Computed values

LAK on r²SCAN geometries run on amorphous InGaZnO4 with a low mass density of 5.53 g cm⁻³, O atom (bonded to 1 Ga and 3 Zn at 1.86 to 2.08 Å), no defects, quench #5 (remark: such values missed their lab check; a learned potential made the glass; the sign means little, as η is near 1) finished: ¹⁷O NMR quadrupolar coupling parameter C_Q = 2.29 MHz